{"formula": "Hf3Se4Te2", "sg": "#12", "case": "(100) plane strained biaxially by -4.5%", "xc": "r²SCAN+D3(BJ)", "near-Fermi-level density of states (DOS, window half-width ≈ 0.2 eV) [states/eV per atom]": 0.149, "energy relative to the unstrained structure [meV per atom]": 25.65, "half-trace of the in-plane stress tensor (compression negative) [GPa]": -2.771}
{"formula": "Ta4NiPd5", "sg": "#65", "xc": "DFT-PBEsol", "near-Fermi-level density of states (DOS, window half-width ≈ 0.2 eV) [states/eV per atom]": 0.682, "Hill shear modulus [GPa]": 78.74, "polycrystalline Young's modulus (Hill) [GPa]": 210.7, "Poisson's ratio (Hill)": 0.338, "longitudinal wave velocity of the polycrystalline aggregate [km/s]": 4.729, "isotropic aggregate VS [km/s]": 2.341}
{"formula": "TaHfInC", "sg": "#187", "case": "constrained to the TaNbInC lattice", "xc": "DFT (r2SCAN)", "near-Fermi-level density of states (DOS, window half-width ≈ 0.2 eV) [states/eV per atom]": 0.289}
{"formula": "CaAuAgGe2", "sg": "#119", "xc": "optB88-vdW", "near-Fermi-level density of states (DOS, window half-width ≈ 0.2 eV) [states/eV per atom]": 0.296}
{"formula": "Ca4Ni", "sg": "#221", "xc": "LAK", "near-Fermi-level density of states (DOS, window half-width ≈ 0.2 eV) [states/eV per atom]": 0.670}
{"formula": "Pt3Li2", "sg": "#164", "case": "constrained to the Pt3Ag2 lattice", "xc": "r²SCAN+SOC", "near-Fermi-level density of states (DOS, window half-width ≈ 0.2 eV) [states/eV per atom]": 0.390}
{"formula": "Ga4N3As", "sg": "#25", "xc": "DFT-PBEsol", "near-Fermi-level density of states (DOS, window half-width ≈ 0.2 eV) [states/eV per atom]": 0.095}
{"formula": "HgTaPd", "sg": "#129", "xc": "DFT (LDA)", "near-Fermi-level density of states (DOS, window half-width ≈ 0.2 eV) [states/eV per atom]": 0.433}
{"formula": "Hf3ZrCN3", "sg": "#221", "xc": "DFT (LDA)", "near-Fermi-level density of states (DOS, window half-width ≈ 0.2 eV) [states/eV per atom]": 0.270, "Hill shear modulus [GPa]": 191.7, "polycrystalline Young's modulus (Hill) [GPa]": 472.4, "c11 [GPa]": 638.1, "c12 [GPa]": 121.9, "c44 [GPa]": 156.8}
{"formula": "La2Sc3P4As", "sg": "#44", "case": "+2.4% (010) biaxial strain, out-of-plane dimension fixed", "xc": "hybrid DFT (HSE06)", "near-Fermi-level density of states (DOS, window half-width ≈ 0.2 eV) [states/eV per atom]": 0.045, "energy relative to the unstrained structure [meV per atom]": 16.86, "half-trace of the in-plane stress tensor (compression negative) [GPa]": 4.647}
{"formula": "BaCaSb", "sg": "P4/nmm", "xc": "SOGGA", "remark": "doubtful: the average over energy may be far from the value at the Fermi level itself, and can even change the other way", "near-Fermi-level density of states (DOS, window half-width ≈ 0.2 eV) [states/eV per atom]": 1.591}
{"formula": "3R-tantalum(IV) sulfide", "sg": "#160", "xc": "optB88-vdW", "near-Fermi-level density of states (DOS, window half-width ≈ 0.2 eV) [states/eV per atom]": 0.812, "average vF [10⁵ m/s]": 2.484}
{"formula": "VCu2", "sg": "#71", "xc": "PBEsol+SOC", "near-Fermi-level density of states (DOS, window half-width ≈ 0.2 eV) [states/eV per atom]": 0.685}
{"formula": "Ge4Si3C", "sg": "P3m1", "xc": "HSE12", "near-Fermi-level density of states (DOS, window half-width ≈ 0.2 eV) [states/eV per atom]": 0.032}
{"formula": "rhombohedral barium bismuth oxide", "case": "(11-20) plane strained biaxially by +0.75%", "xc": "DFT (LDA)", "near-Fermi-level density of states (DOS, window half-width ≈ 0.2 eV) [states/eV per atom]": 0.080, "half-trace of the in-plane stress tensor (compression negative) [GPa]": 0.138}
{"formula": "gamma′-trinickel aluminide", "sg": "#221", "case": "(110) plane strained biaxially by +2.4%", "xc": "WC", "near-Fermi-level density of states (DOS, window half-width ≈ 0.2 eV) [states/eV per atom]": 0.965, "average vF [10⁵ m/s]": 2.278}
{"formula": "LiBa2NS", "sg": "P4/mmm", "xc": "DFT-PBEsol", "near-Fermi-level density of states (DOS, window half-width ≈ 0.2 eV) [states/eV per atom]": 0.179, "Hill shear modulus [GPa]": 29.20, "polycrystalline Young's modulus (Hill) [GPa]": 73.25, "c11 [GPa]": 109.7, "c12 [GPa]": 40.02, "c13 [GPa]": 16.40}
{"formula": "MoPd6Al", "sg": "#123", "xc": "hybrid DFT (HSE06)", "near-Fermi-level density of states (DOS, window half-width ≈ 0.2 eV) [states/eV per atom]": 0.253, "near-EF spin polarization [%]": 54.59, "maximum spin magnetic moment on a single atom [μ_B]": 1.590}
{"formula": "ScCu4Al", "sg": "F-43m", "xc": "HSEsol", "near-Fermi-level density of states (DOS, window half-width ≈ 0.2 eV) [states/eV per atom]": 0.093}
{"formula": "Sc4In2C", "sg": "#139", "xc": "DFT (LDA)", "near-Fermi-level density of states (DOS, window half-width ≈ 0.2 eV) [states/eV per atom]": 0.733}
{"formula": "NbCrN", "sg": "#129", "xc": "SOGGA", "near-Fermi-level density of states (DOS, window half-width ≈ 0.2 eV) [states/eV per atom]": 0.370}
{"formula": "TaNi2Al3", "sg": "P4/mmm", "xc": "GAM", "near-Fermi-level density of states (DOS, window half-width ≈ 0.2 eV) [states/eV per atom]": 0.388, "Hill shear modulus [GPa]": 95.04, "polycrystalline Young's modulus (Hill) [GPa]": 238.0, "c11 [GPa]": 282.4, "c12 [GPa]": 77.38, "c13 [GPa]": 128.8}
{"formula": "Ga4AlN2Sb3", "sg": "#160", "xc": "rMGGAC", "near-Fermi-level density of states (DOS, window half-width ≈ 0.2 eV) [states/eV per atom]": 0.172}
{"formula": "Cu3GaS4", "sg": "#121", "xc": "DFT (r2SCAN)", "near-Fermi-level density of states (DOS, window half-width ≈ 0.2 eV) [states/eV per atom]": 0.658}
{"formula": "BaSrRhGe", "sg": "#160", "xc": "hybrid DFT (HSE06)", "near-Fermi-level density of states (DOS, window half-width ≈ 0.2 eV) [states/eV per atom]": 0.944, "average vF [10⁵ m/s]": 2.644}
{"formula": "Hf4AuZn", "sg": "#65", "xc": "GAM", "near-Fermi-level density of states (DOS, window half-width ≈ 0.2 eV) [states/eV per atom]": 0.563}
{"formula": "L12 Pt3Sn", "xc": "HISS", "near-Fermi-level density of states (DOS, window half-width ≈ 0.2 eV) [states/eV per atom]": 0.228, "average vF [10⁵ m/s]": 3.982}
{"formula": "RuNiIr", "sg": "#107", "case": "constrained to the RuNiCu lattice", "xc": "rev-vdW-DF2", "near-Fermi-level density of states (DOS, window half-width ≈ 0.2 eV) [states/eV per atom]": 1.279, "average vF [10⁵ m/s]": 3.860}
{"formula": "Ti3Sn", "sg": "#221", "case": "(001) plane strained biaxially by -1.6%", "xc": "WC", "near-Fermi-level density of states (DOS, window half-width ≈ 0.2 eV) [states/eV per atom]": 1.408, "average vF [10⁵ m/s]": 2.011, "energy relative to the unstrained structure [meV per atom]": 1.362, "half-trace of the in-plane stress tensor (compression negative) [GPa]": -0.804}
{"formula": "ordered Ti0.5Hf0.5S2", "sg": "#187", "xc": "DFT (LDA)", "near-Fermi-level density of states (DOS, window half-width ≈ 0.2 eV) [states/eV per atom]": 0.399}
{"formula": "La2Pd2GeAs", "sg": "P-6m2", "case": "at 4 GPa", "xc": "BEEF-vdW", "near-Fermi-level density of states (DOS, window half-width ≈ 0.2 eV) [states/eV per atom]": 0.622}
{"formula": "TaNbCS2", "sg": "#12", "xc": "r²SCAN+D3(BJ)", "near-Fermi-level density of states (DOS, window half-width ≈ 0.2 eV) [states/eV per atom]": 0.273}